Simulation summary

## InGa3Sb4Se4 (Cm)
PET-OMAD-S+D3(BJ) (machine-learned potential) results
formation enthalpy: -0.24 eV/atom

## AsIS (C2/m, no. 12)
HSE06+D3(BJ) results
formation enthalpy: -0.38 eV/atom

## I2Li5N (Immm, no. 71)
hybrid DFT (HSE06) results
remark: doubtful: it includes the strain energy of another functional's geometry
formation enthalpy: -0.93 eV/atom

## Al5Rh4Ta (P4/mmm, no. 123)
r2SCAN+rVV10 results
remark: doubtful: it includes the strain energy of another functional's geometry
formation enthalpy: -0.98 eV/atom

## Hf3Te8W (P-6m2, no. 187)
optB88-vdW results
formation enthalpy: -0.60 eV/atom

## Pb3Se2Te3Zn2 (Cm, no. 8)
rev-vdW-DF2 results
formation enthalpy: -0.38 eV/atom

## Mo2Nb4V3 (P-3m1, no. 164)
PET-OMAD-S (machine-learned potential) results
formation enthalpy: -0.04 eV/atom

## AlGaInSb4Y (Pm, no. 6)
PET-OMAD-S (machine-learned potential) results
formation enthalpy: -0.16 eV/atom

## CNORb (R3m, no. 160)
RPA@r2SCAN results
formation enthalpy: -1.03 eV/atom

## In6GaAlAs8 (R3m)
SG4 results
remark: doubtful: it includes the strain energy of another functional's geometry
formation enthalpy: -0.17 eV/atom

## C2KPdRb (P3m1, no. 156)
DFT (PBEsol) results
formation enthalpy: 0.07 eV/atom

## CaCoO6Pt (P312, no. 149)
DFT (PBEsol) results
formation enthalpy: -1.23 eV/atom

## MgSn2 (P-62m, no. 189)
DFT (LDA) results
formation enthalpy: -0.05 eV/atom

## AgGa2In3S4Se4 (P-4, no. 81)
DFT (r2SCAN) results
formation enthalpy: -0.68 eV/atom

## AsB3PSb (P3m1, no. 156)
r2SCAN+SOC results
formation enthalpy: 0.03 eV/atom

## Mo4Ti3 (R-3m, no. 166)
DFT (LDA) results
remark: doubtful: it includes the strain energy of another functional's geometry
formation enthalpy: -0.12 eV/atom